Aurivillius-phase SrBi2Ta2O9 in Cmc21, interstitial Co
functional: DFT (r2SCAN)
r_min(Co–O), charge state q = +5: 1.74 Å
r_min(Co–O), charge state q = +4: 1.82 Å
r_min(Co–O), charge state q = +3: 1.80 Å
r_min(Co–O), charge state q = +1: 1.90 Å
r_min(Co–O), charge state q = -1: 1.94 Å

initially bare NbN(100), after adsorbing 5.2 H per nm², 0.78 nm² cell
functional: r2SCAN+rVV10
remark: a rebuilt layer, which a real surface needn't reach
WF: 3.44 eV
ΔΦ relative to the unmodified surface: 0.26 eV

clean Pt(111), ordered monolayer of the carboxylic acid C13H26O2 (R-COOH → RCOO* + ½ H2, R = dodecyl)
functional: optB88-vdW on rev-vdW-DF2 geometries
remark: this kind of calculation missed its lab check
packing density with the lowest energy per molecule among 3.75, 4.28 and 5: 4.28 molecules/nm²

a-Ga-Zn-O (cation ratio Ga:Zn = 2:1), Zn atom (bonded to 4 O; 3.29 Å from the defect) at interstitial H (charge -1; as H on metal; nearest metals Ga at 1.5 Å, Ga at 3.3 Å, Zn at 3.3 Å, Ga at 3.3 Å and Ga at 3.4 Å)
functional: HSE06 on r2SCAN geometries
remark: such values missed their lab check; a learned potential made the glass; usually not the lowest form at this charge; includes a lasting rearrangement of the glass
⁶⁷Zn quadrupolar coupling constant C_Q: 28.8 MHz

monoclinic ZrO2 in P21/c, Fe on Zr's site, net spin 5 μB at charge +1 and 4 μB at charge 0
functional: hybrid DFT (HSE06)
remark: the spin is unsure; the host also self-traps holes; from an extrapolated curve; such barriers missed their lab check, and real ones can be far lower
classical thermal barrier for hole capture from the 1D configuration-coordinate model, starting charge state 0: 0.04 eV
nonradiative hole capture barrier in the Marcus approximation, charge state 0 before capture: 0.04 eV

ZrCl4 adsorbed on bare Au(111), coverage 0.86 per nm², intact
functional: r2SCAN+rVV10
remark: the real surface's reconstruction is left out
shortest Zr-Au bond length between adsorbate and surface: 2.83 Å
shortest Cl-Au bond length between adsorbate and surface: 2.65 Å
largest Δd(Zr-Cl) on adsorption: 0.162 Å

ZnO, platinum atom occupying a zinc lattice site, charge -1, spin 1/2, about Cs symmetry, nucleus: Zn with 4 O at 1.96 to 1.97 Å, 5.02 Å from the atom with the most spin
functional: PBEsol on HSE06 geometries
remark: the isotropic part lacks core polarization
⁶⁷Zn isotropic hyperfine interaction A_iso: 8.96 MHz
Zn-67 anisotropic HFCC A_dip (A∥ = A_iso + 2A_dip): 0.68 MHz

AlInP2 in P-4m2, lead atom occupying an aluminum lattice site
functional: r2SCAN with HSE06 band edges
remark: spin-orbit coupling matters here, and is left out; this method missed its lab check
(+/0) donor level above the valence band: 1.39 eV
donor ionization energy (+/0): 0.88 eV
acceptor ionization energy (0/-): 1.80 eV
(0/-) acceptor level below the conduction band: 0.46 eV

(001) silicon with Al2O3 over an interlayer of SiO2, O atom (bonded to 2 Si at 1.59 to 1.66 Å with an angle of 144°; 1.6 Å from the defect's centre; 0.2 Å into the Si from the Si/SiO2 interface at the channel's upper face) at a Si dangling bond (backed by two Si and one O) (charge +1; 1.0 Å into the Si from the Si/SiO2 interface at the channel's upper face) in a stack
functional: hybrid DFT (HSE06)
remark: one small model of the interface
O IAO charge (ground state): -0.86 e

bare Mo(110), band of the C-H stretch of CH2 bonded to three Mo (the higher in wavenumber of 2 such; one mode per cell) at the reacting site after the step Me* → CH2* + H* (earlier: Me is adsorbed alone), 1.1 nm² cell
functional: r2SCAN+rVV10
remark: the product may have lower forms
mean internuclear distance r of the bonds taking part in the stretch: 1.098 Å
Cartesian interatomic force constant along the bond: 30.2 eV/Å²

α-Al2O3 in R-3c, interstitial W, net spin 0 μB at charge 0 and 1 μB at charge -1
functional: DD-r2SCAN + one-dimensional multiphonon theory with HSE06 coupling
remark: a lower electronic state was found; one charge is never the lowest (negative U); one vibration describes it poorly; from an extrapolated curve; such values missed their lab check badly, and real capture can be far faster
σ_n(T = 300 K) for direct multiphonon capture of an electron at a defect of charge 0: 1.8e-20 cm²

W in Pm-3n, vacancy-trapped iodine, most stable inequivalent W site, I coordinated by 14 W, vacancy formation included, I from HI releasing H2
functional: PBEsol on rescaled r2SCAN geometries
remark: not checked against measurements
energy of solution ΔE_sol (ZPE not included): 4.36 eV
solution energy including r2SCAN zero-point energy: 4.37 eV